crystal	symmetry	case	method	D(E) averaged from about 0.4 eV below to about 0.4 eV above EF [states/eV per atom]
Au1 Ca8 Pt5	I-4	Cd_Ca defect (3-fold site), on 1 of 16 sublattice sites	DFT (r2SCAN)	0.380
Cu3 In4 Ni5	P2/m	Vac_Cu^× defect (next to 2 Cu, 4 In and 6 Ni), 24-atom supercell	r2SCAN-L	0.528